crystal, symmetry, case, method, remark, result
Na2O6TiU, "P21/c, monoclinic", -, HSEsol, -, magnetic moment 0.00 μB/atom
CoTh3Te2, C2/m, (10-1) surface, r2SCAN, "on (10−1), with the saddle 0.17 eV below the gas", H2 dissociation barrier starting from the gas-phase molecule at the r2SCAN level 0 eV
Ag16O48ReTa15, "R-3, rhombohedral", -, r2SCAN, -, atomic volume 12.1 Å³ per atom
Cd8Hg3Te12W, "P1, triclinic", -, r²SCAN+rVV10, the magnetic order is undecided, magnetic moment 0.00 μB/atom
CuLa3N3(110) surface, "P4/mmm, tetragonal", -, r2SCAN, -, γ_surf 0.79 J m-2
AgCdGaTe3(010) surface, "Cm, monoclinic", -, "band alignment (HSE06, as a correction to r²SCAN+rVV10)", -, "HSE06 minimum band offset relative to rutile TiO2 -3.23 eV; hole barrier height from rutile TiO2 (HSE06) -3.23 eV; CBO with respect to rutile TiO2 (HSE06, lowest-energy surface) 0.68 eV"
Hg8MoTe12Zn3, "P1, triclinic", -, r²SCAN+rVV10, -, magnetic moment 0.00 μB/atom
Cu3O6V, "Cmc21, orthorhombic", -, r²SCAN+U+rVV10, -, highest magnetic moment on any atom 0.70 μB; μ0M 0.00 T; energy of the lowest non-ferromagnetic order relative to the ferromagnetic state -2 meV per magnetic atom